Computed values

r2SCAN+SOC gives the (110) surface of TaAu2Cu in P4mm (8.1 Å film) (remark: doubtful: it includes the strain energy of another functional's geometry) a surface energy per unit area of 1.7 J/m2. SevenNet-0 (machine-learned potential) gives ordered AlP₀.₂Sb₀.₈(100) surface in I4̄ (14.2 Å slab) a surface energy per unit area of 0.7 J/m2. PBEsol gives neutral Au_Bi in Au₇Bi in Fm3̄m (Au-rich limit, 32-atom supercell) a formation energy of -0.1 eV. TM gives a neutral B interstitial in Ti3NbRu4 in P4/mmm (32-atom cell, from the pure elements) (remark: doubtful: it includes the strain energy of another functional's geometry) a formation energy of 0.7 eV. r2SCAN+SOC gives La₂AsSe(001) surface in I4₁/amd (12.1 Å slab) a surface energy per unit area of 0.6 J/m2. HSE06 predicts that Ba₃SrRhAu in Pmm2 has a theoretical band gap of 0.0 eV. HSE06 gives SrCuBiS₃ in P2₁/m a theoretical band gap of 1.9 eV. HSE06 gives TiPd5Si in P4/mmm a density of states within about 0.4 eV of the Fermi energy of 0.398 states/eV per atom. r2SCAN gives Zr_V in Nb₇V in I4/mmm (substitution level 1/4) a density of states within about 0.4 eV of the Fermi energy of 1.423 states/eV per atom. HSE06 gives Al₂BNAsP in Cm an atomic volume of 14 Å³ per atom. r2SCAN gives the (11-20) surface of CaIrGaAl in R3m (8.5 Å film) a theoretical band gap of 0.0 eV. PBEsol gives In3TiSn2O6 in C2/m a density of states within about 0.4 eV of the Fermi energy of 0.250 states/eV per atom, a polycrystalline shear modulus in the Voigt-Reuss-Hill approximation of 40.12 GPa, an E_Hill of 107.7 GPa, a largest normal-mode wavenumber at the simulation cell's Brillouin-zone center of 542.0 cm⁻¹, a largest on-site spin moment of 0.504 Bohr magnetons and an excess enthalpy over a mechanical mixture of R3̄m InSnO₂ and R3̄m InTiO₂ of -41.48 meV/atom.